First-principles data

| compound | space group | system | theory | remark | result |
|---|---|---|---|---|---|
| MgTiH6 | R-3 | - | LDA | - | density of states within about 0.2 eV of the Fermi level 0.251 states/eV per atom |
| YAl$_{2}$Ga$_{6}$ | P6/mmm | - | r²SCAN | doubtful: the k-mesh, or the interpolation on it, may be too coarse | density of states within about 0.2 eV of the Fermi level 0.320 states/eV per atom |
| D019 MoCo$_{3}$ | - | - | LDA | - | density of states within about 0.2 eV of the Fermi level 1.027 states/eV per atom; spin polarisation near the Fermi level 0.71 %; largest spin moment on one atom 0.113 μB |
| CaRuC | P4/nmm | at 1.5 GPa | v2-sregTM | - | density of states within about 0.2 eV of the Fermi level 0.458 states/eV per atom |
| ordered Ta$_{0.5}$Nb$_{0.5}$W | Pmmm | - | rSCAN | - | density of states within about 0.2 eV of the Fermi level 0.717 states/eV per atom; mean Fermi velocity 6.597 10⁵ m/s |
| TaMoAsP | Imm2 | - | PBEsol | - | density of states within about 0.2 eV of the Fermi level 0.381 states/eV per atom; mean Fermi velocity 4.846 10⁵ m/s |
| Sr$_{2}$RuCuZn$_{6}$ | C2/m | +3% equibiaxial strain in (001) | r²SCAN | - | density of states within about 0.2 eV of the Fermi level 0.381 states/eV per atom; energy relative to the unstrained cell 7.508 meV/atom; mean in-plane stress, positive in tension 1.782 GPa |
| Ga$_{3}$AlBSb$_{5}$ | R3m | - | PBEsol | - | density of states within about 0.2 eV of the Fermi level 0.035 states/eV per atom |